Simulation summary

Lu3ScS2Cl4 [P3m1] was studied in r²SCAN+rVV10, where its lowest plasma energy ħω_p over all polarisations equals 0.28 eV, its fraction of incident solar radiation absorbed by a flat surface equals 46 %, its localised surface plasmon Q factor (−ε_1/ε_2) for 633 nm light equals 0.00 and its power reflection coefficient at 633 nm equals 48 %.
Y2SbO2 [I4/mmm] was studied in r²SCAN+rVV10, where its magnetic moment per atom equals 0.00 μ_B/atom.